DFT results

crystal, symmetry, method, result
CdClI, No. 2, DD-r2SCANH, computed band gap E_g 4.40 eV
InTlF6, No. 148, DFT-HSE06, volumetric mass density 5.397 g/cm3; mean distance to the closest neighbouring atom 2.092 angstrom; a 5.593 angstrom; cell parameter along the c axis 14.76 angstrom; mean distance d_avg of the 6 nearest atoms from the Tl site 2.160 angstrom